| Formula | System | Functional | Remark | Result |
|---|---|---|---|---|
| a bilayer of PtSSe (S-Pt-Se from the bottom) on HfS2 sliding from AbC AcB to AbC BaC stacking | sites lettered from the bottom, anions in capitals, strained to a common lattice | optB86b-vdW | not checked against measurements | a 3.619 Å; change in the electrostatic potential discontinuity, top-side minus bottom-side vacuum -130.0 mV; 2D ferroelectric polarization (half the magnitude of the out-of-plane dipole change per area on switching) 0.576 pC/m |
| 4-layer GaS with AbbA CaaC AccA CaaC stacking | sites lettered from the bottom, anions in capitals | rev-vdW-DF2 | not checked against measurements | lattice constant (fixed at the monolayer value) 3.600 Å; change in electrostatic potential from the bottom vacuum to the top vacuum 14.4 mV; 2D polarization P_z (+z upward, normal to the layers) 0.128 pC/m |